Simulation summary

According to DFT (r2SCAN), B substituting for Si at the Σ3 (112)[1-10] symmetric tilt grain boundary in diamond-cubic Si (substitutional on Si, 3.8 Å off the boundary plane, supercell charge 0, area per solute 1.45 nm²) (remark: not checked against measurements; its zero is rough, as the thin grains aren't like the bulk; a carrier is delocalized, so it depends on the cell's size) has an energy change on moving the solute from a substitutional site in bulk Si to the segregation site of 0.01 eV.